Calculated properties

- bare anatase-phase TiO₂ (101) substrate, In atom (bonded to 3 C, and to O of the surface) of intact adsorbed InMe3, adsorbed at an areal density of 0.86/nm²: r2SCAN+rVV10 shortest In–C bond 2.16 Å, longest In–C bond 2.19 Å, indium–oxygen bond distance to the surface 2.35 Å, height above the topmost non-hydrogen atom of the adsorbate-free surface 2.2 Å
- amorphous ternary oxide containing indium and zinc in a mole ratio of 5 to 1, O atom (neighbours Zn at 1.86 Å (which has 3 O), In at 2.07 Å (5 O), In at 2.13 Å (5 O); 2.74 Å from the defect) at interstitial H (charge 0; as H on metal; nearest metals Zn at 1.8 Å, In at 2.2 Å, In at 2.8 Å, In at 3.0 Å and Zn at 3.1 Å): r²SCAN (remark: a learned potential made the glass; the structure isn't a minimum in HSE06; this form is never the stable one in HSE06) site-projected s spin magnetisation (PAW sphere) 0.001 electrons, p contribution to the atom's net spin in its projector augmented-wave (PAW) sphere 0.047 electrons
- Ta at the Σ3(112)[1-10] symmetric tilt GB in fcc Ir, substitutional at Ir site, 1.38 solute atoms/nm²: PBEsol + spin-orbit coupling + Landauer transport (remark: the same calculation in r2SCAN missed its lab check on pure metals' clean boundaries; the solute hardly binds there; the solute's site lies off the boundary plane; may not be converged) solute contribution to the specific grain boundary resistance 0.077 fΩ m², specific resistance 0.679 fΩ m², mean probability of electron backscattering at the interface 56.3 %, Landauer–Büttiker conductance per unit area 0.8300 ×10¹⁵ S/m²
- luzonite AlAs₄Ga₃, aluminum-site manganese (Mn_Al), alloy with an ordered atomic arrangement: r²SCAN number of unpaired electrons in the 0 charge state 4, number of unpaired electrons in the -1 charge state 5, m_loc(Mn), q = 0, PAW-sphere projection 3.94 μ_B, m_loc(Mn), q = -1, PAW-sphere projection 4.23 μ_B
- clean Ru(0001) surface after addition of 5.3 O/nm², recoil ejection of Ru from the surface, kick along the outward normal to Ru, 9 Ru-Ru and 2 Ru-O bonds to the surface, 1.21 Å below the highest atom, 0.76 nm² cell at 0 K: r2SCAN molecular dynamics (remark: this method missed its lab check on differences between elements' cohesive energies; it probably has to squeeze past another atom; from the kinematics of one elastic head-on hit from behind, so not a sputtering threshold) incident He ion energy E_i at which T_max reaches the recoil threshold 74.4 eV, incident Ne ion energy E_i at which T_max reaches the recoil threshold 19.6 eV, incident Ar ion energy E_i at which T_max reaches the recoil threshold 13.4 eV, incident Kr ion energy E_i at which T_max reaches the recoil threshold 11.0 eV, incident Xe ion energy E_i at which T_max reaches the recoil threshold 11.1 eV, electron energy at which the maximum energy transfer T_max equals the threshold recoil energy 369 keV
- amorphous Ga2O3, Ga atom (bonded to 4 O; 3.45 Å from the defect) at an O vacancy holding two H (charge 0; as two H on metals; the missing O was bonded to 3 Ga; nearest metals Ga at 1.7 Å, Ga at 2.1 Å, Ga at 2.9 Å, Ga at 3.2 Å and Ga at 3.5 Å): HSE06 on r2SCAN geometries (remark: such values missed their lab check; a learned potential made the glass) gallium-71 quadrupolar coupling C_Q 21.1 MHz
- diffusion of the pair of substitutional Ti and a vacancy on Al sites along the coincidence interface of Al3Sc(111) with Ti-terminated TiN(111), 1:4 heterointerface supercell, azimuthal angle 0°, misfit strain of -3.4% and -3.4% accommodated in TiN: GGA-PBEsol (remark: the same calculation in r2SCAN missed its lab check; an idealized interface; not relaxed in its magnetic state) energy change on moving the defect from bulk Al₃Sc to the boundary (negative if energetically favourable) 0.22 eV
- tantalum nitride (Ta₄N₅) (I4/m), tantalum-site molybdenum (Mo_Ta), element-rich limits at μ_i = μ_i(pure element) or where a vacancy formation energy reaches zero, other compounds neglected: RPBE on r2SCAN geometries (remark: not checked against measurements) solution energy of Mo under Ta-rich conditions, relative to bulk Mo 1.67 eV, solution energy of Mo under N-rich conditions, relative to bulk Mo -0.10 eV
- niobium silicide (NbSi₂) (P6₂22), zirconium diffusing by the vacancy mechanism, substitutional on the Nb site, paired with a Nb vacancy, chemical potentials limited by the elemental phases or spontaneous vacancy formation, competing compounds neglected: r²SCAN (remark: this method missed its lab check; an upper bound; diffusion in real samples may be far faster) activation energy of diffusion with equilibrium vacancies, Nb-rich 8.71 eV, activation energy of diffusion with equilibrium vacancies, Si-rich 7.10 eV
- clean (110)-oriented GaAs surface, Si atom (in SiH3; bonded to 3 H, and to As of the surface) of the adsorbed product of the step SiH3(NiPr2) → SiH3* + NiPr2*, adsorbed at an areal density of 0.74/nm²: r2SCAN ΔSCF on r2SCAN+rVV10 geometries (remark: its lab check passed, but had no case like this; the product may have lower forms) Si 2p3/2 core-level binding energy (CLBE, from the surface's pre-adsorption vacuum level, aligned to one measured peak) 105.45 eV
- monoclinic O₂Zr (P2₁/c), zirconium-site scandium neighboring oxygen-site chlorine (Sc_Zr–Cl_O), C1-symmetric defect at the 3-fold O site, q = +2: PBEsol at r2SCAN's lattice d(Cl–O) at the defect 1.766 Å
- wurtzite AlN (P63mc), Be on Al's site next to interstitial H, charge -1, spin 1/2, about Cs symmetry, nucleus: Al with 4 N at 1.90 to 1.92 Å and 1 H at 1.94 Å, 1.94 Å from the atom with the most spin, mean of 2 alike: r2SCAN on HSE06 geometries (remark: this charge is never the stable one; the isotropic part lacks core polarization) ²⁷Al isotropic hyperfine coupling constant -13.8 MHz, b(²⁷Al) = (A_∥ − A_iso)/2 1.59 MHz
- Ge wet-etch step modeled by Ge-Ge cleavage of the Ge(GeH₃)(OH)₂-GeH₃ cluster with F⁻(aq), 2 additional explicit water molecules, 1 M etchant, associative mechanism: ωB97M-V/C-PCM//B3LYP-D4 (remark: this method missed its lab check; the change with temperature is unreliable; ωB97M-V's barriers for Ge and SiGe are far above those from measured etch rates) log10 of the Eyring rate constant per bond (s⁻¹) at 80 °C and 1 M etchant -1.8
- gallium aluminum arsenide (Ga₇AlAs₈) (F-43m), aluminum-site potassium (K_Al), alloy with an ordered atomic arrangement: r²SCAN minimum K–As interatomic distance in charge state 0 2.82 Å, distance of the K atom from the lattice site, charge 0 1.20 Å, minimum K–As interatomic distance in charge state -1 2.80 Å, distance of the K atom from the lattice site, charge -1 1.02 Å, minimum K–As interatomic distance in charge state -2 2.86 Å, distance of the K atom from the lattice site, charge -2 0.98 Å
- the reaction TaBr5* → TaBr4* + Br* on Al-terminated Al3Ta(110) precovered with 17.2 Al per nm², 1.4 nm² cell: harmonic transition-state theory on r2SCAN+rVV10//rev-vdW-DF2 (remark: the same calculation in rev-vdW-DF2 missed its lab check on clean surfaces' barriers; the saddle has no imaginary mode on a rigid slab; may be too fast, as any rise to the separated fragments isn't counted) log10(k_1/s⁻¹), forward step, T = 200 °C 12.4, log10(k_1/s⁻¹), forward step, T = 300 °C 12.3, log10(k_1/s⁻¹), forward step, T = 400 °C 12.2, log₁₀ of the surface reaction probability per collision from the gas phase at 300 °C 0.0
- rhombohedral Bi₂Se₃, phosphorus in an interstitial position (Pᵢ): HSE minimum P–Se interatomic distance in charge state +5 2.18 Å, minimum P–Se interatomic distance in charge state +3 2.27 Å, minimum P–Se interatomic distance in charge state -1 2.21 Å
- a-In–Ga–Zn–O with cation ratio In:Ga:Zn = 2:3:1, O atom (bonded to 3 Ga; 2.86 Å from the defect) at an O vacancy holding one H (charge -1; as H on metal; the missing O was bonded to 1 In and 2 Ga; nearest metals Ga at 1.7 Å, In at 1.8 Å, Ga at 2.1 Å, Ga at 3.0 Å and Ga at 3.5 Å): HSE06 on r2SCAN geometries (remark: such values missed their lab check; a learned potential made the glass; the structure isn't a minimum in HSE06; metals trap two of the electrons, and in HSE06 such forms are almost never as stable as charge +1; includes a lasting rearrangement of the glass) ¹⁷O quadrupolar coupling constant C_Q 5.55 MHz
- gallium aluminum phosphide (Ga₃AlP₄) (P-43m), gallium-site arsenic (As_Ga), alloy with an ordered atomic arrangement: r2SCAN with HSE06 band edges maximum stable charge state 2 e, lowest stable charge state q 0.00 e
- gaseous cyclopentanone: binary-encounter-Bethe (BEB) theory on G0W0 levels//ωB97X-D3(BJ) (remark: not checked against measurements) k_ion (Maxwellian electrons, k_BT = 2 eV) 2.1e-16 m³/s, k_ion (Maxwellian electrons, k_BT = 3 eV) 2e-15 m³/s, k_ion (Maxwellian electrons, k_BT = 5 eV) 1.5e-14 m³/s, k_ion (Maxwellian electrons, k_BT = 10 eV) 8.7e-14 m³/s
- amorphous ternary oxide containing indium and gallium in a mole ratio of 1 to 5, Ga atom (with a share of the trapped electrons; neighbours O at 1.89, 1.91 and 1.94 Å; nearest metal Ga at 2.41 Å; 4.45 Å from the defect) at interstitial H (charge -1; as a hydroxyl; nearest metals Ga at 2.3 Å, Ga at 2.5 Å, Ga at 2.6 Å, Ga at 2.7 Å and Ga at 2.7 Å): LAK on r2SCAN geometries (remark: such values missed their lab check; a learned potential made the glass; metals trap two of the electrons, and in HSE06 such forms are almost never as stable as charge +1; includes a lasting rearrangement of the glass) gallium-71 quadrupolar coupling C_Q -13.7 MHz, EFG asymmetry parameter η 0.49
- corundum (Al₂O₃), aluminum-site yttrium neighboring oxygen-site chlorine (Y_Al–Cl_O), charge +2, spin 1/2, about C1 symmetry, nucleus: Y with 9 O at 2.07 to 3.01 Å and 1 Cl at 2.55 Å, part of the defect, 4.1 Å from the atom with the most spin: PBEsol on HSE06 geometries (remark: the isotropic part lacks core polarization) ⁸⁹Y isotropic hyperfine coupling constant -6.24 MHz, Y-89 axial HFCC b (A∥ = a_iso + 2b) -4.17 MHz
- AlAs:Be (F-43m, N_Be = 6.8×10²⁰ cm⁻³, 3.12% of Al sites), periodic dopants in the neutral charge state, lattice vectors of the r2SCAN-relaxed undoped host, spin-orbit effects omitted: HSE06 on r2SCAN geometries (remark: not checked against measurements) host-core-aligned shift of the valence band maximum (VBM) with doping 0.106 eV, unfolded spectral weight of the valence band maximum 99 %, VBM weight on Be 0.9 %, ΔE_C on doping (host-core aligned) 0.068 eV, spectral weight P_Km(k) of the conduction band edge state 100 %, proportion of the CBM wavefunction residing on Be 0.9 %
- barium titanium oxide (BaTiO₃) (P4mm), tetragonal perovskite, shear loading on (011) toward [100] with all other stresses fully relaxed: RPBE (remark: in r2SCAN the structure is unstable, or nearly so, even before it's strained; the structure may change to another form before the highest stress) shear stress (true) at 1.92% applied shear strain 0.61 GPa, shear stress (true) at 2.4% applied shear strain 0.98 GPa, shear stress (true) at 3.5% applied shear strain 1.84 GPa, shear stress (true) at 4.4% applied shear strain 2.44 GPa, shear stress (true) at 5.2% applied shear strain 3.11 GPa, shear stress (true) at 7% applied shear strain 4.36 GPa
- gaseous Zn(SiH3)2, name: bis(silyl)zinc: G0W0@ωB97X-D3(BJ)//ωB97X-D3(BJ) (remark: not checked against measurements) negative of the energy of occupied level 2 relative to vacuum, counted from the highest, degenerate levels grouped 11.4 eV, negative of the energy of occupied level 3 relative to vacuum, counted from the highest, degenerate levels grouped 12.3 eV, negative of the energy of occupied level 4 relative to vacuum, counted from the highest, degenerate levels grouped 12.3 eV, negative of the energy of occupied level 5 relative to vacuum, counted from the highest, degenerate levels grouped 16.8 eV, negative of the energy of occupied level 6 relative to vacuum, counted from the highest, degenerate levels grouped 17.3 eV, negative of the energy of occupied level 7 relative to vacuum, counted from the highest, degenerate levels grouped 17.5 eV
- antipolar orthorhombic (Pbca) ZrO2 with Ga on 6.25% of the cation sites and compensating vacancies on 1.56% of the O sites, clamped to the polar phase's (001) plane at 0% biaxial strain, in its own lowest orientation, one quasi-random Zr30Ga2O63 cell: DFT-LDA (remark: not checked against measurements) relative energy with respect to the ferroelectric Pca2_1 film 3.0 meV per formula unit
- polar Pca2₁ HfO₂ containing Ba on 6.25% of cation sites together with compensating O-site vacancies on 3.12% of O sites, (111)-oriented film at -2% biaxial strain, single Hf₃₀Ba₂O₆₂ special quasirandom structure: r2SCAN+rVV10 V/N_cation 32.96 Å^3, average polar anion displacement relative to the fluorite structure 0.310 Å, σ_∥ (mean in-plane stress, tensile positive) -8.2 GPa
- pristine wurtzite ZnO(10-10), F atom (bonded to Zn of the surface) of reacted NF3 (split into FN (on O) and 2 × F (on Zn)), adsorbed at an areal density of 0.75/nm²: HSE06 ΔSCF on r2SCAN+rVV10 geometries (remark: not checked against measurements; other products may be lower; less sure, as electrons probably drifted into a level that the hole pulls down) F 1s XPS chemical shift referenced to the F atom bonded to N in the free NF₃ molecule -6.86 eV
- aqueous equilibrium [Ag(C2H3O2)(H2O)2] + C2H3O2⁻ ⇌ [Ag(C2H3O2)2]⁻ + 2 H2O, ligand, in any protonation state: acetate: r2SCAN-D4/SMD//B3LYP-D4 with no outer waters (remark: the same calculation in ωB97M-V/SMD missed its lab check; the method's mean absolute error on like measurements is 10.1 log units) log10 of the association constant at 25 °C 6.5
- the aqueous cleavage of the Si-O bond of Si(OH)2-O in the ring Si(OH)2O(SiH2O)4 (a cluster model of SiO2) by HF2⁻, 3 further explicit waters, etchant at 1 mol/L, associative path: B3LYP-D4/C-PCM (remark: this method missed its lab check; rough, as its top isn't a saddle) Gibbs free energy increase at 25 °C between the two points that define the ωB97M-V barrier 52.8 kJ/mol
- one Rh adatom at the triangular-microfaceted B step of the Pd(111) surface: transition-state theory on PBEsol (remark: the same calculation in r2SCAN+rVV10 missed its lab check on barriers; the adatom is metastable, as it's lower once it enters or rearranges the surface) edge-diffusion jump rate per path along the base of the step at 25 °C 4700 s⁻¹, edge-diffusion jump rate per path along the base of the step at 100 °C 260000 s⁻¹, edge-diffusion jump rate per path along the base of the step at 250 °C 2.5e+07 s⁻¹, edge-diffusion jump rate per path along the base of the step at 400 °C 3.1e+08 s⁻¹
- a-InGaZnO₄ at a low density of 5.53 g/cm³, In atom (neighbours O at 2.08, 2.10 and 2.24 Å; H at 1.68 Å; nearest metal In at 3.37 Å; 1.68 Å from the defect) at an O vacancy with one H 2.4 Å away (charge 0; as H on metal; the missing O was bonded to 2 In and 1 Zn; the metals nearest to the vacant site are In at 1.9 Å, In at 2.3 Å, Zn at 2.4 Å, In at 3.2 Å and Zn at 3.3 Å): r²SCAN (remark: a learned potential made the glass; this form is never the stable one in HSE06) site-projected s spin magnetisation (PAW sphere) -0.006 electrons, p contribution to the atom's net spin in its projector augmented-wave (PAW) sphere 0.001 electrons, l = 2 spin population in the atom's PAW augmentation sphere 0.006 electrons
- hafnium zirconium oxide (HfZrO₄) (Pc), hafnium-site manganese (Mn_Hf), polar orthorhombic phase, Hf and Zr in alternate (001) planes, charge -2, spin 5/2, about C1 symmetry, nucleus: Zr with 7 O at 2.06 to 2.26 Å, 3.43 Å from the atom with the most spin: r2SCAN on HSE06 geometries (remark: hardly checked against measurements for such a metal; the isotropic part is numerically unsure by about 3 MHz; the isotropic part lacks core polarization; in a test radical the isotropic part was over 25% off the all-electron value) ⁹¹Zr isotropic hyperfine coupling constant -0.22 MHz